- tetragonal Nb-Pd-Al compound NbPd2Al3 (space group #123), substitutional vanadium impurity at the Nb site, 1 in 4: MS-B86bl (remark: doubtful: it includes the strain energy of another functional's geometry) ΔE_sub 0.4 eV
- hexagonal zirconium zinc antimonide (Zr6ZnSb2) (space group #189), (10-10) surface plane, 13.2 Å film: GGA-PBEsol surface energy per unit area 1.8 J m⁻²
- cubic strontium nickel molybdate (Sr2NiMoO6) (space group #225): HSE06 magnetic moment 0.2 μB per atom
- Mg2TaN3, (100) film, about 10 Å thick ({11-20} on the underlying hexagonal axes), with Zn for the outermost Mg: HISS electron affinity χ 2.9 eV
- tetragonal ordered Ba0.5Sr0.5Po (space group #123): PET-MAD-S 1.6 (machine-learned potential) Debye temperature from elastic wave velocities 158.5 K
- monoclinic Pt-Cu compound Pt3Cu8 (space group #12), neutral C_i, 33-atom cell, Pt-rich: GGA-PBEsol defect formation enthalpy ΔH_f 2.4 eV
- W2TaS4Se2, Sb_Ta in a sheet, 1 in 5: WC electronic density of states near the Fermi level (within about 0.4 eV) 0.252 states/eV per atom
- hexagonal Zr-Pt-Pd-Zn compound Zr3Pt2PdZn3 (space group #189), (10-10) surface plane, 6.2 Å film: GGA-PBEsol surface energy per unit area 2.2 J m⁻²
- monoclinic scandium(III) telluride (Sc2Te3) (space group #12), neutral Te_i, 30-atom cell, Te-rich: vdW-DF3-opt2 (remark: doubtful: it includes the strain energy of another functional's geometry) defect formation enthalpy ΔH_f 1.4 eV
- monoclinic La-Ir-Pt compound La3IrPt2 (space group #12), Pd_Pt (site 2 of 2), 1 in 12: r²SCAN ΔE_sub 0.8 eV
- LaOAt, Se_O in a sheet, 1 in 8: GGA-PBEsol E_vac − E_VBM 5.8 eV
- tetragonal Ta-Mo compound Ta8Mo (space group #139), (110) surface plane, 13.9 Å film: HSE06 computed band gap E_g 0.0 eV
- monoclinic magnesium zinc tin oxide (MgZnSn3O8) (space group #8), neutral Zn_Sn (site 2 of 2), 26-atom cell: r2SCAN+D3(BJ) total magnetic moment per cell 2 μB, largest atomic spin magnetic moment 0.390 μB
- orthorhombic barium orthosilicate (space group #62), Ga_Si, 1 in 4: GGA-PBEsol ΔE_sub 6.1 eV
- CaScHf2N4 (space group Imma), neutral Hf-on-Sc antisite, 32-atom cell: BEEF-vdW electronic density of states near the Fermi level (within about 0.4 eV) 0.191 states/eV per atom
- trigonal ordered HfS0.6SeTe0.4 (space group #156), P_Se (site 2 of 5), 1 in 15: rVV10 ΔE_sub 1.1 eV